Simulation summary

alpha-tin(II) oxide, initial symmetry P4/nmm by vdW-DF -> energy per atom referenced to the Cmc21 structure -99.64 meV per atom